Calculated properties

At the r2SCAN+rVV10 level, the (010) surface of orthorhombic CsPbBr3 (Pnma) (ending in Br over Pb and, on the other side, ending in CsBr over Br) shows a γ_avg of 0.23 J/m2 and an average tensile surface stress (τ_11 + τ_22)/2 of 0.0 N/m. At the r2SCAN level, a (110) slab of V₇Ge (Pm3̄) (terminated by 2 V over VGe and, on the other side, terminated by 2 V over 2 V and VGe) shows a γ_avg of 2.91 J/m2 and an average tensile surface stress (τ_11 + τ_22)/2 of 1.3 N/m. At the r2SCAN+rVV10 level, a (001) slab of Na₂YbCdSb₂ (Pmc2₁) (terminated by Cd over 2 Sb and, on the other side, terminated by Na over Yb) shows a γ_avg of 0.83 J/m2 and an average tensile surface stress (τ_11 + τ_22)/2 of 0.2 N/m. According to r2SCAN, a (101̄0) slab of beta-MoSi₂ (terminated by Mo over 2 Si and, on the other side, terminated by 2 Si over Si) has a γ_avg of 2.43 J/m2 and an average tensile surface stress (τ_11 + τ_22)/2 of 2.8 N/m. According to r2SCAN, a (011̄2) slab of Ni₃Tl₂S₂ (R3̄m) (terminated by NiTl₂ over S and, on the other side, terminated by S over 2 Ni) has a γ_avg of 0.74 J/m2 and an average tensile surface stress (τ_11 + τ_22)/2 of 0.8 N/m. At the r2SCAN level, a (110) slab of CeFe₂Al₁₀ (Cmcm) (terminated by 2 Al over Al and, on the other side, terminated by 3 Al over 2 Al) shows a γ_avg of 1.50 J/m2 and an average tensile surface stress (τ_11 + τ_22)/2 of 1.5 N/m. At the r2SCAN+rVV10 level, a (001) slab of Pb₃SI₃Br (P2₁/m) (terminated by I over Br and, on the other side, terminated by I over Pb) shows a γ_avg of 0.19 J/m2 and an average tensile surface stress (τ_11 + τ_22)/2 of 0.1 N/m. At the r2SCAN level, a (100) slab of yttrium aluminum garnet (Y₃Al₅O₁₂) (terminated by a half layer of YAl over 2 O) shows a γ_avg of 1.80 J/m2, a filled surface-state level above E_v of 1.59 eV, a depth of empty surface states below the conduction band minimum of 0.76 eV and an average tensile surface stress (τ_11 + τ_22)/2 of 0.9 N/m. According to r2SCAN, the (11-1) surface of CaVO3 (C2/m) (ending in half a plane of CaO over O) has a γ_avg of 1.27 J/m2 and an average tensile surface stress (τ_11 + τ_22)/2 of -2.0 N/m. According to r2SCAN, a (100) slab of ordered NiGe₀.₅Si₀.₅ (P2₁/m) (terminated by Ge over Ni and, on the other side, terminated by Si over 2 Ni) has a γ_avg of 2.13 J/m2 and an average tensile surface stress (τ_11 + τ_22)/2 of 2.2 N/m. At the r2SCAN level, a (101̄0) slab of Ca₃Rh₄Al₁₂ (P6₃/mmc) (terminated by 4 Al over Ca and, on the other side, terminated by 2 Ca over 4 Al) shows a γ_avg of 1.38 J/m2 and an average tensile surface stress (τ_11 + τ_22)/2 of 1.3 N/m. According to r2SCAN, a (100) slab of Ba₂NdBiO₆ (C2/m) (terminated by O over 2 Ba and, on the other side, terminated by 2 O over NdBi) has a γ_avg of 0.98 J/m2, a filled surface-state level above E_v of 0.54 eV, a depth of empty surface states below the conduction band minimum of 0.85 eV and an average tensile surface stress (τ_11 + τ_22)/2 of 0.9 N/m. According to r2SCAN, the (001) surface of Sc4BiS2 (Cmcm) (ending in Sc over S, Sc and S and, on the other side, ending in ScBi over Sc) has a γ_avg of 1.18 J/m2 and an average tensile surface stress (τ_11 + τ_22)/2 of 1.0 N/m. At the r2SCAN level, the (010) surface of Mn5Si (Cmmm) (ending in Si over Mn and, on the other side, ending in 2 Mn over 2 Mn and Mn) shows a γ_avg of 1.86 J/m2 and an average tensile surface stress (τ_11 + τ_22)/2 of 1.1 N/m. According to r2SCAN, a (001) slab of KY₂CuS₄ (Cmcm) (terminated by S over Y and, on the other side, terminated by KCuS over S) has a γ_avg of 0.55 J/m2, a filled surface-state level above E_v of 0.15 eV and an average tensile surface stress (τ_11 + τ_22)/2 of 0.0 N/m. At the r2SCAN level, the (012) surface of Hf3TiSi4 (Pm) (ending in Si over Si and HfTi and, on the other side, ending in 2 Si over 2 Hf) shows a γ_avg of 1.58 J/m2 and an average tensile surface stress (τ_11 + τ_22)/2 of 2.1 N/m. At the r2SCAN level, a (101̄1) slab of Ca₄Ag₃Bi (R3̄m) (terminated by Ag over Ca and, on the other side, terminated by Ca over Ag) shows a γ_avg of 0.77 J/m2 and an average tensile surface stress (τ_11 + τ_22)/2 of 0.3 N/m. At the r2SCAN level, a (011̄2) slab of Zr₅S₈ (R3̄m) (terminated by Zr₃S₄ over Zr₂S₄ and, on the other side, terminated by Zr₂S₄ over Zr₃S₄) shows a γ_avg of 0.60 J/m2 and an average tensile surface stress (τ_11 + τ_22)/2 of 1.0 N/m. At the r2SCAN level, the (01-12) surface of Ba4HfO6 (R-3c) (ending in O over Ba and HfO and, on the other side, ending in O over 2 Ba, O, O, Ba and O) shows a γ_avg of 0.93 J/m2, a depth of empty surface states below the conduction band minimum of 1.51 eV and an average tensile surface stress (τ_11 + τ_22)/2 of -0.2 N/m. According to r2SCAN, a (001) slab of GdCuAs₂ (P4/nmm) (terminated by Gd over As and, on the other side, terminated by 2 As over Gd) has a γ_avg of 1.42 J/m2 and an average tensile surface stress (τ_11 + τ_22)/2 of -1.3 N/m. At the r2SCAN level, the (100) surface of SrAgGa6 (P4/mmm) (ending in SrAgGa2 over 4 Ga and, on the other side, ending in 4 Ga over SrAgGa2) shows a γ_avg of 0.76 J/m2 and an average tensile surface stress (τ_11 + τ_22)/2 of 1.8 N/m. At the r2SCAN level, a (100) slab of Ba₂InRuO₆ (Fm3̄m) (terminated by O over 2 Ba and, on the other side, terminated by InRuO₄ over O) shows a γ_avg of 1.16 J/m2, a filled surface-state level above E_v of 0.44 eV, a depth of empty surface states below the conduction band minimum of 0.28 eV and an average tensile surface stress (τ_11 + τ_22)/2 of 1.9 N/m. At the r2SCAN level, a (110) slab of CuAlTeSe (Cc) (terminated by Se over Al, Se and Al and, on the other side, terminated by Cu over Te) shows a γ_avg of 0.44 J/m2 and an average tensile surface stress (τ_11 + τ_22)/2 of 0.0 N/m. According to r2SCAN, the (10-11) surface of Ti4SiN3 (P63/mmc) (ending in Ti over N (out of TiN), Si (out of TiSi), Ti (out of TiSi), Ti, Ti, N, N, TiN, TiSi, N, Ti (out of TiSi) and Ti and, on the other side, ending in Si (out of TiSi) over Ti, Ti, N, TiN, Si (out of TiSi), N, Ti (out of TiSi), Ti, Ti (out of TiN), Ti, N, N, N and TiN) has a γ_avg of 1.93 J/m2 and an average tensile surface stress (τ_11 + τ_22)/2 of 3.6 N/m. At the r2SCAN level, the (110) surface of YRh3C (Pm-3m) (ending in YRhC over 2 Rh and, on the other side, ending in 2 Rh over YRhC) shows a γ_avg of 2.24 J/m2 and an average tensile surface stress (τ_11 + τ_22)/2 of 2.8 N/m. According to r2SCAN, the (001) surface of SrIrGe3 (I4mm) (ending in half a plane of Sr over Ge and, on the other side, ending in half a plane of Sr over Ir) has a γ_avg of 1.30 J/m2 and an average tensile surface stress (τ_11 + τ_22)/2 of 0.7 N/m. At the r2SCAN level, the (001) surface of TmCoGa5 (P4/mmm) (ending in TmGa over 2 Ga and, on the other side, ending in 2 Ga over Co) shows a γ_avg of 1.21 J/m2 and an average tensile surface stress (τ_11 + τ_22)/2 of 1.9 N/m. According to r2SCAN, a (001) slab of BaAl₂O₄ (P2₁2₁2₁) (terminated by Ba₂O₂ over Al₂O₃ and, on the other side, terminated by Al₂O₃ over Al₂O₃) has a γ_avg of 1.35 J/m2, a filled surface-state level above E_v of 0.89 eV, a depth of empty surface states below the conduction band minimum of 0.33 eV and an average tensile surface stress (τ_11 + τ_22)/2 of 0.4 N/m. According to r2SCAN, a (001) slab of Ta₃SiN (Cmcm) (terminated by Ta over N and, on the other side, terminated by TaSi over Ta) has a γ_avg of 2.49 J/m2 and an average tensile surface stress (τ_11 + τ_22)/2 of 4.0 N/m. At the r2SCAN level, a (011) slab of NbReSi (Ima2) (terminated by a half layer of Nb over 2 Nb and, on the other side, terminated by a half layer of Nb over Nb and 2 Si) shows a γ_avg of 2.97 J/m2 and an average tensile surface stress (τ_11 + τ_22)/2 of 3.0 N/m. At the r2SCAN level, a (103) slab of BaCoRhGe₂ (I4̄m2) (terminated by Rh over Ge and, on the other side, terminated by Co over Ge) shows a γ_avg of 0.97 J/m2 and an average tensile surface stress (τ_11 + τ_22)/2 of -0.2 N/m. At the r2SCAN level, a (110) slab of Y₂C₃ (I4̄3d) (terminated by 2 C over C and, on the other side, terminated by C over Y) shows a γ_avg of 1.10 J/m2 and an average tensile surface stress (τ_11 + τ_22)/2 of -0.6 N/m.